DFT results

We ran DFT (PBEsol) on Pd substituting for Mo at a ⟨100⟩ edge dislocation in Mo (Im3̄m) (⟨100⟩(011) slip system, dislocation line along ⟨011⟩, one defect every 8.9 Å along the dislocation) and found that its shortest bond length of Pd at the dislocation core is 2.57 Å, its net charge of Pd at the dislocation core from Löwdin population analysis is 0.29 e, its core-centre distance of the minimum-energy site is 1.6 Å and its excess Voronoi volume of its most stable site in the clean dislocation core is -6.2 %.